With HSE06 ΔSCF on r²SCAN geometries, we obtain for the Ge–Mg complex (Ge_Al–Mg_Al) in alpha-Al2O3 (space group R-3c) (charge 0, atom: O with 2 Al at 1.84 to 1.88 Å, 1 Ge at 1.92 Å and 1 Mg at 2.13 Å, 1.9 Å from the defect) (remark: such values missed their lab check) an O 1s core-level shift (CLS) referenced to the ideal bulk crystal of 0.02 eV.
With HSE06, we obtain for Ge on Si's site near the interface of SiO2 on Si0.75Ge0.25(001) strained to Si (3.3 Å into the amorphous SiO2 from interface 2, at a site bonded to 4 O) (remark: one site in one model; shallow levels aren't counted) a stable charge from the valence band maximum to the conduction band minimum of Si0.75Ge0.25 of 0.00 e.
Calculations on N2H4 on C6H6/Mo(321) at a precoverage of 1.2 C6H6/nm² (1.67 nm² surface supercell) with r²SCAN+rVV10//rev-vdW-DF2 (remark: the same calculation in rev-vdW-DF2 missed its lab check on clean surfaces; the clean surface's cell may differ in width) yield an adsorption energy penalty vs. the clean surface (positive = weaker binding) of 0.17 eV.
Calculations on an O atom (bonded to 4 In; 3.71 Å from the defect) at an O vacancy holding two H (charge +2; as one H on metal and a hydroxyl; the missing O was bonded to 2 In and 2 Zn; nearest metals Zn at 2.2 Å, In at 2.2 Å, Zn at 2.3 Å, In at 2.6 Å and In at 2.9 Å) in amorphous In-Zn-O with In:Zn = 2:1 with HSE06 on r²SCAN geometries (remark: such values missed their lab check; a learned potential made the glass; includes a lasting rearrangement of the glass) yield a nuclear quadrupole coupling constant C_Q of ¹⁷O of 2.37 MHz.